Calculated properties

Na3Rh(NO2)6 [R-3m] | r2SCAN | density of states effective mass for electrons 18 m_e | effective density of states at the conduction band edge at 300 K 1.9e+21 cm⁻³ | ΔE to next CB 0.00 eV | hole effective mass 2.6 m_e | m*_DOS,h 9.3 m_e | N_v at 300 K 7.1e+20 cm⁻³
La2PTe [R-3m] | r2SCAN+rVV10 | interband part of Im ε(ω) at a photon energy of 0.5 eV 10 | interband part of Im ε(ω) at a photon energy of 0.75 eV 3.9 | interband part of Im ε(ω) at a photon energy of 1 eV 11 | interband part of Im ε(ω) at a photon energy of 1.25 eV 3.6 | interband part of Im ε(ω) at a photon energy of 1.5 eV 1.8 | interband part of Im ε(ω) at a photon energy of 2 eV 1.6